Q: What does optB88-vdW//rev-vdW-DF2 give for the dissociation of adsorbed RhF6 into adsorbed RhF5 and F on C2H5-precovered Rh(111) (5.0 C2H5 per nm²) (1.01 nm² cell) (remark: the same calculation in rev-vdW-DF2 missed its lab check on clean surfaces' barriers)?
A: The activation energy from the adsorbed reactant is 0.99 eV.